Computed values

At the PET-OMAD-S (machine-learned potential) level, Na₂SnBrI₃ in I4mm, #107 (at p = 6 GPa) shows an average volume per atom of 32.5 Å^3/atom.

According to vdW-DF-cx, orthorhombic MnAl₆ ([001]–[100] shear strain: +1.2%) has a density of states within about 0.4 eV of the Fermi energy of 0.333 states/eV per atom.

At the BLYP level, Cu7AuIn in Imm2 shows a calculated band gap Eg of 0.00 eV.

According to LDA, MgVO₃ (magnesium vanadium oxide) in Cmcm, #63 has a max. atomic spin moment ms of 0.971 μB.

At the N12 level, intermetallic W₂Co₃PtNi₂ in Pmm2, #25 shows a calculated band gap Eg of 0.00 eV.

According to r2SCAN, intermetallic CoAg₇ in Fm-3m, #225 (in the CoPd₇ lattice) (remark: doubtful) has a vL (polycrystal) of 5.082 km/s, a transverse sound velocity vt of the polycrystalline aggregate of 2.329 km/s and an elastic Debye temperature θD of 319.5 K.

At the r2SCAN+rVV10 level, GaBr₂ (digallium tetrabromide) in Cm, #8 (in the GaI₂ lattice) shows a mean NN distance of 2.442 angstrom and a Br-site bond distance averaged over the first neighbor shell of 2.351 angstrom.

At the PBEsol level, intermetallic Ru₃Rh₂Co₂ in R-3m, #166 shows an enthalpy of formation of 0.13 eV atom⁻¹.